First-principles data

1. rhombohedral ScZr$_{3}$Al$_{8}$ in R3m, no. 160: DFT-r2SCAN Al–Al nearest-neighbor distance 2.65 angstrom, shortest Zr–Al distance 3.10 angstrom, shortest Sc–Al distance 3.12 angstrom
2. monoclinic CuAuSe$_{2}$S$_{2}$ in P2$_{1}$/m, no. 11: r2SCAN shifted to the HSE06 gap refractive index n (λ → ∞) 3.67, electronic dielectric constant 13.4, refractive index at a wavelength of 589 nm 4.50, long-wavelength Δn 0.851, birefringence at 589 nm 2.207, threshold energy for direct absorption of 1 per micrometer 1.23 eV